Computed values

BaMgPb11 (C2/m)
functional: r2SCAN+rVV10
ρ_calc: 9.85 g/cm3
decomposition energy (negative if stable): 46 meV/atom
cohesive energy E_c: 3.07 eV/atom
total DOS at the Fermi energy: 0.43 per eV per atom

Ba2CuO2Cl (R-3m)
functional: r2SCAN
formation enthalpy: -2.4 eV/atom

ZnSnSbP (I2_12_12_1)
functional: r2SCAN+rVV10
modulus of rigidity (G): 33 GPa
modulus of elasticity in tension: 83 GPa

MnNbO4 (P-1)
functional: r2SCAN
cell volume per atom: 11 Å³ per atom